* CuAl2-type dichromium boride: r2SCAN formation energy -0.22 eV/atom
* In6AuAgLa2 (#99), (1,1) superlattice: PBEsol formation energy -0.46 eV/atom
* GaAlCoIr2FeMn2 (#25), (1,1) superlattice: r2SCAN (remark: doubtful: the cells may differ in a second way, such as a distortion that only some of them made, so their differences needn't come from the stated change) formation energy -0.43 eV/atom
* Cu2SiGeAs2S2 (#160), (2,2) superlattice: MACE-MPA-0 (machine-learned potential) formation energy -0.26 eV/atom